Zn_Al near the a-Al2O3/a-In3GaZn2O8 interface, interface 2, depth 2.3 Å into a-Al2O3, 4 oxygen neighbors by r²SCAN (remark: one site in one model; one charge is only metastable; the glass itself may hold the carrier; the same calculation in HSE06 missed its lab check) → (0/-1) charge transition level above the VBM of amorphous In3GaZn2O8 -0.53 eV
N on O's site near the interface of amorphous HfO2 on amorphous In3GaZn2O8, 0.5 Å into the amorphous In3GaZn2O8 from interface 1, at a site bonded to 1 Ga + 1 Hf + 1 Zn by TASK (remark: one site in one model; a metastable level in HSE06; the glass itself may hold the carrier; includes a wider rearrangement of the stack; not converged with the cell's size; the same calculation in HSE06 missed its lab check) → (+3/+2) charge transition level above the VBM of amorphous In3GaZn2O8 1.53 eV, (+2/+1) charge transition level above the VBM of amorphous In3GaZn2O8 0.71 eV